Calculated properties

Task: estimate the PBEsol result for Zr2Nb3N5 (R-3m, no. 166) (at 20 gigapascals) (remark: doubtful).
Answer: lattice constant c 37.61 Å

Q: What does PBEsol give for Co3PtPdNi (Pmm2, no. 25)?
A: The density of states within about 0.2 eV of the Fermi level is 1.180 states/eV per atom, the spin polarisation near the Fermi level is -72.68 % and the largest spin moment on one atom is 1.823 μB.

Task: estimate the PET-OMAD-S (machine-learned potential) result for Sn2Si5Ge7 (Imm2, no. 44) (Imm2 ordered phase, 29% dissimilar pairs).
Answer: shear modulus (Hill average) 36.82 GPa, Young's modulus (Hill average) 93.31 GPa, Poisson's ratio (Hill average) 0.267, Vickers hardness (empirical estimate) 5.560 GPa, longitudinal speed of sound in a polycrystal 5.041 km/s and transverse speed of sound in a polycrystal 2.842 km/s

Q: What does PET-MAD-S 1.6 (machine-learned potential) give for FeB-type TiB (-1% (001) biaxial strain)?
A: The energy relative to the unstrained cell is 2.810 meV/atom and the mean in-plane stress, positive in tension is -4.303 GPa.